compound & space group & functional & mean linear thermal expansion at 300 K in the full quasi-harmonic approximation by r2SCAN [10⁻⁶/K] & share of the positive part of the expansion at 300 K that modes with a negative Grüneisen parameter cancel, by r2SCAN [%] \\
\hline
rhombohedral ULa$_6$O$_{12}$ & R$\bar{3}$ & DFT (r2SCAN) & 9.3 & 0.00 \\